DFT results

At the r2SCAN+rVV10 level, Cu<sub>2</sub>MgGeSe<sub>4</sub> (I-42m, tetragonal) shows a magnetic moment per atom of 0.00 μ_B/atom.
At the r2SCAN+rVV10 level, MgIn<sub>4</sub>As<sub>4</sub>Te (C2/m, monoclinic) shows a magnetic moment per atom of 0.00 μ_B/atom.
At the r2SCAN+rVV10 level, Sr<sub>16</sub>AgAu<sub>28</sub> (P2/m, monoclinic) shows a magnetic moment per atom of 0.00 μ_B/atom.
At the r2SCAN+U level, K<sub>4</sub>BaCu<sub>6</sub>O<sub>12</sub> (Cmmm, orthorhombic) shows a magnetic moment per atom of 0.00 μ_B/atom.
According to r²SCAN, Ca6HgI12 (R-3) has a magnetic moment per atom of 0.00 μ_B/atom.
According to r²SCAN, Ta<sub>20</sub>W<sub>4</sub>AsS<sub>3</sub> (P4mm, tetragonal) has a magnetic moment per atom of 0.00 μ_B/atom.
At the r2SCAN+rVV10 level, Na<sub>3</sub>Al<sub>2</sub>H<sub>6</sub>F<sub>3</sub> (P6<sub>3</sub>/m, hexagonal) shows a magnetic moment per atom of 0.00 μ_B/atom.
According to r²SCAN, Cs<sub>2</sub>Nb<sub>5</sub>O<sub>8</sub> (P4/mmm, tetragonal) has a magnetic moment per atom of 0.00 μ_B/atom.
According to GGA-PBEsol, half-Heusler TaPtGa has a magnetic moment per atom of 0.00 μ_B/atom.
According to r²SCAN, Ti2Al5Ge (P-4m2) has a magnetic moment per atom of 0.00 μ_B/atom.
At the r2SCAN+rVV10 level, ThNi<sub>3</sub> (P6<sub>3</sub>/mmc, hexagonal) shows a magnetic moment per atom of 0.00 μ_B/atom.
According to HSE06, KCuZrS<sub>3</sub> (P2<sub>1</sub>/m, monoclinic) has a magnetic moment per atom of 0.00 μ_B/atom.
According to r²SCAN, Ti2Pd5 (C2/c) has a magnetic moment per atom of 0.00 μ_B/atom.
At the r²SCAN level, Tl2Pb2Te3 (R-3m) shows a magnetic moment per atom of 0.00 μ_B/atom.
According to r2SCAN+rVV10, Zn<sub>3</sub>BeSe<sub>4</sub> (I-42m, tetragonal) has a magnetic moment per atom of 0.00 μ_B/atom.
At the r2SCAN+rVV10 level, PdPtTe3 (P21/m) shows a magnetic moment per atom of 0.00 μ_B/atom.